Calculated properties

With HISS, we obtain for Ti substituting for Mo in MoNi5 (F-43m) (1 in 4) an electronic density of states near the Fermi level (within about 0.4 eV) of 0.496 states/eV per atom.

Calculations on neutral V$_{\mathrm{Ti}}$ in CoTi$_2$Si$_2$ (P4/mbm) (calculated in a cell of 30 atoms) with DFT-HSE06 yield an electronic density of states near the Fermi level (within about 0.4 eV) of 0.304 states/eV per atom.

With DFT-r2SCAN, we obtain for neutral V$_{\mathrm{Cu}}$ (site 1 of 7) in Cu$_{14}$ZnSn (Amm2) (calculated in a cell of 48 atoms) an electronic density of states near the Fermi level (within about 0.4 eV) of 0.300 states/eV per atom.

With optB88-vdW, we obtain for Hf$_{\mathrm{Mo}}$ in Mo$_2$C (P$\bar{3}$1m) (1 out of 18) an electronic density of states near the Fermi level (within about 0.4 eV) of 0.623 states/eV per atom.